DFT results

Calculations on C15 HfZn2 in Fd-3m (+0.8% biaxial strain in the (001) plane) with revPBE yield a density of electronic states g(E) within roughly 0.2 eV on either side of the Fermi level of 1.147 states/eV per atom, an elastic strain energy of 1.312 meV atom⁻¹ and an average in-plane stress (tensile positive) of 1.520 GPa.

With PBEsol, we obtain for B1 scandium monosulfide a density of electronic states g(E) within roughly 0.2 eV on either side of the Fermi level of 0.505 states/eV per atom, a Fermi velocity averaged over the Fermi surface of 7.534 10⁵ m/s, a direction-averaged ωp of 6.809 eV and a ⟨ρλ⟩ (orientational average) of 8.456 10⁻¹⁶ Ω m².

Calculations on delta-TiH2 in Fm-3m with AM05 yield a density of electronic states g(E) within roughly 0.2 eV on either side of the Fermi level of 0.566 states/eV per atom, a Fermi velocity averaged over the Fermi surface of 1.945 10⁵ m/s, a direction-averaged ωp of 2.935 eV and a ⟨ρλ⟩ (orientational average) of 10.79 10⁻¹⁶ Ω m².

Calculations on delta′-NbN in P63/mmc with PBE yield a density of electronic states g(E) within roughly 0.2 eV on either side of the Fermi level of 0.206 states/eV per atom and a Fermi velocity averaged over the Fermi surface of 4.485 10⁵ m/s.